According to r2SCAN+rVV10, LiMgVO4 (Cmcm) has a mass density of 3.27 g/cm3, a ΔE vs. competing phases of -5 meV per atom and a cohesive energy of 5.59 eV per atom. According to rev-vdW-DF2, cubic K2SnBr6 has a mass density of 3.83 g/cm3 and a ΔE vs. competing phases of 18 meV per atom. In experiments on K2SnBr6 (phase not stated), the density is 3.783 g/cm³. According to DFT (r2SCAN), W2Be2Si (I4/mmm) has a mass density of 10.84 g/cm3, a cohesive energy of 5.21 eV per atom and a density of states at the Fermi level of 0.376 per eV per atom. According to DFT (r2SCAN), ordered MnSe0.25S0.75 (P-6m2) has a mass density of 4.63 g/cm3, a ΔE vs. competing phases of 35 meV per atom and a cohesive energy of 4.08 eV per atom. According to DFT (r2SCAN), LiYScIr (F-43m) has a mass density of 7.21 g/cm3, a ΔE vs. competing phases of 28 meV per atom, a cohesive energy of 4.83 eV per atom and a density of states at the Fermi level of 0.55 per eV per atom. According to DFT (PBE), EuTe2 (Pnma) has a mass density of 7.12 g/cm3, a ΔE vs. competing phases of 10 meV per atom and a cohesive energy of 3.40 eV per atom. At the DFT (PBE) level, NpOsPt (Cm) shows a mass density of 18.74 g/cm3, a ΔE vs. competing phases of 45 meV per atom and a density of states at the Fermi level of 2.30 per eV per atom. According to DFT (r2SCAN), Fe2Ir (P4/nmm) has a mass density of 12.91 g/cm3, a ΔE vs. competing phases of 10 meV per atom, a cohesive energy of 5.65 eV per atom and a density of states at the Fermi level of 0.30 per eV per atom. According to DFT (r2SCAN), Co2Pt8As (P4/mmm) has a mass density of 17.32 g/cm3, a ΔE vs. competing phases of 57 meV per atom, a cohesive energy of 5.37 eV per atom and a density of states at the Fermi level of 0.68 per eV per atom. At the DFT (PBE) level, Ta3VO6 (R-3) shows a mass density of 8.81 g/cm3, a ΔE vs. competing phases of 72 meV per atom, a cohesive energy of 7.18 eV per atom and a density of states at the Fermi level of 0.42 per eV per atom. According to DFT (r2SCAN), alpha-CdUO4 has a mass density of 9.12 g/cm3, a ΔE vs. competing phases of 17 meV per atom and a cohesive energy of 5.62 eV per atom. At the DFT (r2SCAN) level, CsBi2F7 (Cmmm) shows a mass density of 6.24 g/cm3, a ΔE vs. competing phases of 51 meV per atom and a cohesive energy of 3.80 eV per atom. According to DFT (PBE), HgS (P63/mmc) has a mass density of 8.80 g/cm3, a ΔE vs. competing phases of 302 meV per atom, a cohesive energy of 1.47 eV per atom and a density of states at the Fermi level of 0.41 per eV per atom. Experiment gives HgS (alpha, P3121) a density of 8.1 g/cm³ (298 K). Experiment gives HgS (phase not stated) a cohesive energy of 398.3 kJ/mol (enthalpy of atomisation at 298.15 K). At the DFT (r2SCAN) level, Co3Pt (R-3m) shows a mass density of 12.85 g/cm3, a ΔE vs. competing phases of 16 meV per atom, a cohesive energy of 5.07 eV per atom and a density of states at the Fermi level of 0.64 per eV per atom. According to DFT (r2SCAN), MnIr2Ga4 (I41/a) has a mass density of 10.30 g/cm3, a ΔE vs. competing phases of 113 meV per atom, a cohesive energy of 4.46 eV per atom and a density of states at the Fermi level of 0.25 per eV per atom. At the DFT (r2SCAN) level, Hf4Co3As4 (P-43m) (spin polarisation off) shows a mass density of 10.85 g/cm3, a cohesive energy of 5.50 eV per atom and a density of states at the Fermi level of 0.22 per eV per atom. At the r2SCAN+U level, Rb2CoPdF6 (C2/m) shows a mass density of 4.72 g/cm3 and a ΔE vs. competing phases of 44 meV per atom. At the DFT (r2SCAN) level, NbVC2 (R-3m) shows a mass density of 6.89 g/cm3, a ΔE vs. competing phases of 84 meV per atom, a cohesive energy of 7.12 eV per atom and a density of states at the Fermi level of 0.40 per eV per atom. According to r2SCAN+rVV10, K2Na2WO5 (C2/m) has a mass density of 4.07 g/cm3 and a cohesive energy of 4.85 eV per atom. At the r2SCAN+rVV10 level, KBiO2 (Fdd2) shows a mass density of 6.39 g/cm3, a ΔE vs. competing phases of 40 meV per atom and a cohesive energy of 3.77 eV per atom. At the r2SCAN+rVV10 level, TlSbTe2 (R-3m) shows a mass density of 7.25 g/cm3, a ΔE vs. competing phases of -24 meV per atom and a cohesive energy of 2.78 eV per atom. As measured, TlSbTe2 (R-3m) has a density of 7.34 g/cm³ (X-ray density). At the DFT (r2SCAN) level, GaAlO3 (R32) shows a mass density of 5.30 g/cm3, a ΔE vs. competing phases of 20 meV per atom and a cohesive energy of 5.67 eV per atom. At the r2SCAN+U level, MgFeMo2O8 (P1) shows a mass density of 4.28 g/cm3 and a ΔE vs. competing phases of 36 meV per atom. According to DFT (r2SCAN), KLi2Be3P3 (P6_3/mmc) has a mass density of 1.82 g/cm3, a ΔE vs. competing phases of 96 meV per atom, a cohesive energy of 3.39 eV per atom and a density of states at the Fermi level of 0.13 per eV per atom.